DFT results

formula, symmetry, theory, shortest bond length from P to its first coordination sphere [angstrom], maximum first-shell bond length around phosphorus [angstrom]
VAg₂PO₆, #12, r2SCAN meta-GGA, 1.528, 1.546
Na₂KPOS₃, #8, r2SCAN meta-GGA, 1.531, 1.531
POFCl2, P21/c, r²SCAN+D3(BJ), 1.455, 1.540
AlB3P4, Cm, r2SCAN meta-GGA, 1.939, 2.298